Within MS1, the (110) surface of Mg2V2O7 (space group C2/m) (10.1 Å film) is found to have a VBM depth below vacuum of 7.7 eV.
Within DFT (LDA), the Pb$_5$SSe$_2$Te$_2$ (110) surface (space group I4mm, #107) (film 8.8 angstroms in thickness) is found to have a VBM depth below vacuum of 4.8 eV.
Within DFT-PBEsol, the ordered Cd$_{0.5}$Zn$_{0.5}$S (100) surface (space group Pmn2$_1$, #31) (film 3.9 angstroms in thickness) is found to have a VBM depth below vacuum of 6.2 eV.
the CaBa$_2$S$_3$ (001) surface (space group Immm, #71) (film 13.0 angstroms in thickness) was studied in sX-LDA, where its VBM depth below vacuum equals 4.2 eV.